Calculations on a (10-11)-cut slab of CoNi2Al2 (~9 Å thick, indexed on the ordered crystal's axes, outermost Al replaced by Si) with HSE06 yield a magnetic moment of 0.5 μB per atom.

Calculations on the (001) surface of AmP (Fm-3m) (16.8 Å film) with PBEsol yield a magnetic moment of 3.0 μB per atom.

Calculations on VH4O2ICl (Cm, #8) with DD-r²SCANH (remark: not the ground state) yield a magnetic moment of 0.3 μB per atom.

With PBEsol, we obtain for the (100) surface of Cr2AlB2 (Cmmm) (5.8 Å film) a magnetic moment of 0.4 μB per atom.

Calculations on GdAu2Si2 (I4/mmm, #139) with HSE06 yield a magnetic moment of 1.4 μB per atom.

With PBEsol, we obtain for the (11-20) surface of NiGeO3 (R-3) (4.9 Å film) a magnetic moment of 0.4 μB per atom.

Calculations on ZrVN2 (P4/mmm, #123) with PBEsol yield a magnetic moment of 0.2 μB per atom.

Calculations on the (11-20) surface plane of IrCo (P-6m2, #187) (t_film = 4.0 Å) with HISS yield a magnetic moment of 1.4 μB per atom.

Calculations on Am2AsP (P4/mmm, #123) with PBEsol+SOC yield a magnetic moment of 2.8 μB per atom.

Calculations on Mo6MnFeAl4C4 (Cm, #8) with PBEsol yield a magnetic moment of 0.1 μB per atom.

Calculations on the (111) surface plane of L12 CoPt3 (t_film = 6.6 Å) with optB88-vdW yield a magnetic moment of 0.7 μB per atom.

With HISS, we obtain for Ba3IrO6 (C2/m, #12) (remark: not the ground state) a magnetic moment of 0.3 μB per atom.

With rev-vdW-DF2, we obtain for RbVOI4 (C2/m, #12) a magnetic moment of 0.1 μB per atom.

Calculations on the (111) surface plane of Ti6Al2C (Fm-3m, #225) (t_film = 4.7 Å) with BEEF-vdW yield a magnetic moment of 0.7 μB per atom.

Calculations on Fe3Ni (Fm-3m) with HSE06 yield a magnetic moment of 2.5 μB per atom.

With PBEsol, we obtain for the (101) surface plane of Sm2BiO2 (I4/mmm, #139) (t_film = 11.3 Å) a magnetic moment of 2.1 μB per atom.

Calculations on a (10-10)-cut slab of Hf6CuTe2 (~13 Å thick, indexed on the ordered crystal's axes, outermost Hf replaced by Zr) with HSE06 yield a magnetic moment of 0.2 μB per atom.

With PBEsol, we obtain for the (10-10) surface plane of Nb2CoNi3 (P6_3/mmc, #194) (t_film = 8.2 Å) a magnetic moment of 0.1 μB per atom.

With r2SCAN, we obtain for the (100) surface of EuCuOSe (P4/nmm) (3.9 Å film) a magnetic moment of 1.6 μB per atom.

Calculations on the (110) surface plane of FeCoAl2 (Fm-3m, #225) (t_film = 10.0 Å) with MS1 (remark: doubtful) yield a magnetic moment of 0.4 μB per atom.

With HSE06, we obtain for CrPdAs (Pnma, #62) a magnetic moment of 1.1 μB per atom.

Calculations on the (10-10) surface plane of Co3AuSn2 (P-3m1, #164) (t_film = 11.2 Å) with HSE06 yield a magnetic moment of 0.9 μB per atom.

Calculations on the (001) surface plane of Fe2Pd5 (C2/c, #15) (t_film = 7.0 Å) with r2SCAN yield a magnetic moment of 1.2 μB per atom.

Calculations on ZnMoF6 (C2/m, #12) with rVV10 yield a magnetic moment of 0.2 μB per atom.

With LDA, we obtain for SrCoNi2 (R-3m, #166) a magnetic moment of 0.5 μB per atom.

With PBEsol, we obtain for a (100)-cut slab of Mn2Pt5Zn (thickness ≈ 8 Å, indexed as {110} in the underlying cubic cell) a magnetic moment of 1.1 μB per atom.

Calculations on monoclinic wolframite-type copper tungstate with HSE06 (remark: not the ground state) yield a magnetic moment of 0.2 μB per atom.

Calculations on the (10-11) surface of Fe3AlGe (R-3m) (12.6 Å film) with r2SCAN yield a magnetic moment of 1.4 μB per atom.

With HSE06, we obtain for the (001) surface plane of KNaRu2O6 (C2/c, #15) (t_film = 3.4 Å) (remark: not the ground state; doubtful: a missing or small moment may come from starting with too little spin, or none) a magnetic moment of 0.0 μB per atom.

With HSE06, we obtain for Co3NiCu6 (C2, #5) a magnetic moment of 0.7 μB per atom.

With vdW-DF-C09, we obtain for CrSb3Se4S4 (C2/m, #12) a magnetic moment of 0.1 μB per atom.

With PBEsol, we obtain for KCrTe2 (R-3m, #166) a magnetic moment of 0.8 μB per atom.